- the gas-phase dissociation GaMe(OMe)2 → GaMe(OMe) + OCH3: ωB97M-V//ωB97X-D3(BJ) (remark: not checked against measurements) bond dissociation energy at 0 K 3.80 eV
- gas-phase dissociation GaCpMe2 → GaCpMe + CH3: r2SCAN-D4//ωB97X-D3(BJ) (remark: not checked against measurements) bond dissociation energy at 0 K 2.89 eV
- gas-phase dissociation InH2(SMe) → InH2 + SMe: r2SCAN-D4//ωB97X-D3(BJ) (remark: not checked against measurements) bond dissociation energy at 0 K 2.99 eV
- O atom loss from gaseous MoO3 to form MoO2: B2GP-PLYP-D3(BJ)//ωB97X-D3(BJ) (remark: not checked against measurements) bond dissociation energy at 0 K 6.12 eV
- the gas-phase dissociation InF(OH) → InF + OH: ωB97M-V//ωB97X-D3(BJ) (remark: not checked against measurements) bond dissociation energy at 0 K 1.49 eV
- F atom loss from gaseous InF(NH2) to form In(NH2): B2GP-PLYP-D3(BJ)//ωB97X-D3(BJ) (remark: not checked against measurements) bond dissociation energy at 0 K 3.05 eV
- gas-phase dissociation Ir(allyl)(CO)2 → Ir(CO)2 + allyl: B2GP-PLYP-D3(BJ)//ωB97X-D3(BJ) (remark: not checked against measurements) bond dissociation energy at 0 K 3.66 eV
- gas-phase dissociation MoCl4(OMe) → MoCl3(OMe) + Cl: ωB97M-V//ωB97X-D3(BJ) (remark: not checked against measurements) bond dissociation energy at 0 K 2.23 eV
- gas-phase dissociation GeCl3(OiPr) → GeCl3 + OiPr: PBE0-D3(BJ)//ωB97X-D3(BJ) (remark: not checked against measurements) bond dissociation energy at 0 K 3.51 eV
- gas-phase dissociation Ru(Me-amd)(CO) → Ru(CO) + Me-amd, Me-amd: N,N'-dimethylacetamidinato: ωB97M-V//ωB97X-D3(BJ) (remark: not checked against measurements) bond dissociation energy at 0 K 3.42 eV
- the gas-phase dissociation GaCl(OiPr) → Ga(OiPr) + Cl: B2GP-PLYP-D3(BJ)//ωB97X-D3(BJ) (remark: not checked against measurements) bond dissociation energy at 0 K 2.13 eV
- gas-phase dissociation Me2NNH2 → NMe2 + NH2, parent molecule: 1,1-dimethylhydrazine: ωB97M-V//ωB97X-D3(BJ) (remark: not checked against measurements) bond dissociation energy at 0 K 2.59 eV
- the gas-phase dissociation ZnCl(OMe) → Zn(OMe) + Cl: B2GP-PLYP-D3(BJ)//ωB97X-D3(BJ) (remark: not checked against measurements) bond dissociation energy at 0 K 4.39 eV
- gas-phase dissociation Ti(NHMe)(OMe)3 → Ti(NHMe)(OMe)2 + OCH3: PBE0-D3(BJ)//ωB97X-D3(BJ) (remark: not checked against measurements) bond dissociation energy at 0 K 3.89 eV
- gas-phase dissociation BCl3(NMe3) → BCl2(NMe3) + Cl: B2GP-PLYP-D3(BJ)//ωB97X-D3(BJ) (remark: not checked against measurements) bond dissociation energy at 0 K 4.90 eV
- gas-phase dissociation Ru(dmbd)(CO)3 → Ru(CO)3 + dmbd, dmbd: 2,3-dimethylbutadiene: PBE0-D3(BJ)//ωB97X-D3(BJ) (remark: not checked against measurements) bond dissociation energy at 0 K 2.86 eV
- gas-phase dissociation SiH2(OMe) → SiH2 + OCH3: r2SCAN-D4//ωB97X-D3(BJ) (remark: not checked against measurements) bond dissociation energy at 0 K 3.83 eV
- dissociation of gaseous Sb(CF3)3 into Sb(CF3)2 and CF3: PBE0-D3(BJ)//ωB97X-D3(BJ) (remark: not checked against measurements) bond dissociation energy at 0 K 2.19 eV
- gas-phase dissociation Si(allyl)Me3 → SiMe3 + allyl: r2SCAN-D4//ωB97X-D3(BJ) (remark: not checked against measurements) bond dissociation energy at 0 K 2.89 eV
- the gas-phase dissociation Zr(SH)4 → Zr(SH)3 + SH: r2SCAN-D4//ωB97X-D3(BJ) (remark: not checked against measurements) bond dissociation energy at 0 K 3.79 eV
- I atom loss from gaseous BBrI2 to form BBrI: PBE0-D3(BJ)//ωB97X-D3(BJ) (remark: not checked against measurements) bond dissociation energy at 0 K 3.36 eV
- gas-phase dissociation Ta(NtBu)H3 → TaH3 + NtBu: ωB97M-V//ωB97X-D3(BJ) (remark: not checked against measurements) bond dissociation energy at 0 K 6.51 eV
- the gas-phase dissociation GeCl4(py) → GeCl4 + pyridine, py: pyridine: r2SCAN-D4//ωB97X-D3(BJ) (remark: not checked against measurements) bond dissociation energy at 0 K 0.18 eV
- dissociation of gaseous AlCl3(C2H4) into AlCl3 and C2H4: B2GP-PLYP-D3(BJ)//ωB97X-D3(BJ) (remark: not checked against measurements) bond dissociation energy at 0 K 0.54 eV
- the gas-phase dissociation RuO3 → RuO2 + O: PBE0-D3(BJ)//ωB97X-D3(BJ) (remark: not checked against measurements) bond dissociation energy at 0 K 4.17 eV
- I atom loss from gaseous ReI4 to form ReI3: CCSD(T)//ωB97X-D3(BJ) (remark: not checked against measurements) bond dissociation energy at 0 K 2.06 eV
- H atom loss from gaseous MoH2Cl3 to form MoHCl3: B2GP-PLYP-D3(BJ)//ωB97X-D3(BJ) (remark: not checked against measurements) bond dissociation energy at 0 K 1.86 eV
- gas-phase dissociation SiMe2(OSiMe3)2 → SiMe2(OSiMe3) + OSiMe3, parent molecule: octamethyltrisiloxane: B2GP-PLYP-D3(BJ)//ωB97X-D3(BJ) (remark: not checked against measurements) bond dissociation energy at 0 K 6.11 eV
- gas-phase dissociation AlMe2(CH2tBu) → AlMe2 + CH2tBu: PBE0-D3(BJ)//ωB97X-D3(BJ) (remark: not checked against measurements) bond dissociation energy at 0 K 3.21 eV
- gas-phase dissociation AlMe3(NCMe) → AlMe2(NCMe) + CH3, NCMe: acetonitrile: ωB97M-V//ωB97X-D3(BJ) (remark: not checked against measurements) bond dissociation energy at 0 K 3.20 eV
- dissociation of gaseous Al(SiH3)2 into Al(SiH3) and SiH3: PBE0-D3(BJ)//ωB97X-D3(BJ) (remark: not checked against measurements) bond dissociation energy at 0 K 1.82 eV
- gas-phase dissociation In(allyl)3 → In(allyl)2 + allyl: r2SCAN-D4//ωB97X-D3(BJ) (remark: not checked against measurements) bond dissociation energy at 0 K 1.52 eV